Computed values

With revPBE, we obtain for SnSr2S3F2 (space group Pnma) an energy of formation of -2.08 eV/atom.

With HSE, we obtain for BeTe (space group F-43m) a volume of 22.4 Å³/atom.

When YVO4 (I41/amd) is measured, a = 7.144 Å (tetragonal). With PBE+D3, we obtain for YVO4 (space group I41/amd) a lattice constant a of 7.136 Å and a lattice constant c of 6.290 Å.

In experiments on BaBr2 (Pnma), the cohesive energy is 275.8 kcal/mol. Calculations on orthorhombic BaBr2 with r²SCAN+rVV10 yield a cohesive energy of 4.29 eV per atom.